First-principles data

compound & space group & case & functional & remark & result \\
\hline
rhombohedral BiAlO3 & R3c, rhombohedral & (11-20)-oriented surface, 10.7 Å thick film & MACE-MPA-0 (machine-learned potential) & - & surface energy 0.76 J/m² \\
Al2NP & P3m1 & (11-20) surface, 5.2 Å film & BLYP & - & electron affinity 3.66 eV \\
Zr3O & P6322, hexagonal & W incorporated on the Zr sublattice (W_Zr), site fraction 1/18 & PBE & doubtful: it includes the strain energy of another functional's geometry & substitution energy 1.94 eV \\
FeB-type titanium monosilicide & - & neutral Si vacancy defect (v_Si), Si-rich environment, 32 atoms per supercell & PBEsol & doubtful: it includes the strain energy of another functional's geometry & formation energy 3.18 eV \\
GaAlPAs & P3m1, trigonal & - & PBEsol & - & formation energy -0.43 eV per atom \\
BeCd4Se2Te3 & Cm, monoclinic & (010)-oriented surface, 4.3 Å thick film & r2SCAN & - & electron affinity 3.33 eV \\
InGa3N2As2 & Amm2, orthorhombic & neutral N vacancy defect (v_N) (next to 4 Ga), supercell size: 32 atoms, reference: pure elements & PBE & doubtful: it includes the strain energy of another functional's geometry & formation energy 0.49 eV \\
Rb2KNaS6 & Cm, monoclinic & - & revTPSS & doubtful & hole mass (harmonic mean over directions) 2.885 m_e \\